DFT results

[r²SCAN (VASP)] SiC in P63mc, Sn on Si's site at the double Shockley stacking fault (6,2) on (0001), 4H polytype, Zhdanov numbers counted towards the Si face, charge 0, relative to its hexagonal site in the bulk (remark: not checked against measurements): E_site (cubic stacking, 0.9 Å from the fault midplane toward the anion face) = 0.042 eV, site energy at 1.6 Å from the fault center toward the cation face (cubic stacking) = 0.041 eV, E_site (cubic stacking, 3.5 Å from the fault midplane toward the anion face) = 0.041 eV, site energy at 4.1 Å from the fault center toward the cation face (cubic stacking) = 0.044 eV, site energy at 14.2 Å from the fault center toward the cation face (cubic stacking) = 0.043 eV